{"compound": "initially bare amorphous Al2O3, after replacing 0.9 O per nm² by 2 F each", "system": "reaction O(surface) + 2 HF(g) → 2 F(surface) + H2O(g), 1.11 nm² cell", "method": "(RPA+rSE)@PBEsol//r²SCAN+rVV10", "remark": "not checked against measurements; a rebuilt layer, which a real surface needn't reach; one patch of a glass that a learned potential made; the slab may be too thin", "mean reaction energy between zero coverage and this coverage [eV]": -3.15}
{"compound": "reaction NbO(OH)(g) → Nb(OH)(g) + O(g)", "method": "B2GP-PLYP-D3(BJ)//ωB97X-D3(BJ)", "remark": "not checked against measurements", "0 K bond dissociation energy [eV]": 7.71}
{"compound": "Al7BN8", "space_group": "Cm", "system": "Hf on B's site, an ordered alloy, with the pure elements as reservoirs", "method": "HSE06", "remark": "a lower state may be missing; a hybrid suits this metal reservoir poorly; not checked against measurements", "defect formation enthalpy with the Fermi energy at midgap [eV]": -2.56, "favoured charge state with the Fermi energy at the middle of the band gap [e]": 1, "ΔEf(q = +1) with the Fermi energy at the VBM [eV]": -5.09, "ΔEf(q = -1) with the Fermi energy at the VBM [eV]": 3.96}
{"compound": "electron-induced dipolar dissociation of gaseous CrO₂F into O⁻ and CrOF⁺", "method": "CCSD(T)//ωB97X-D3(BJ)", "remark": "not checked against measurements; some of this molecule's thresholds have a large triples correction; spin-contaminated", "Eth (thermochemical, 0 K) [eV]": 12.72}